compound & case & theory & distance of the molybdenum atom from its nominal lattice position [Å] \\
\hline
diamond (C) & substitutional Mo, net charge +2, off-centre Mo in the optimised geometry & DFT (r2SCAN) & 0.55 \\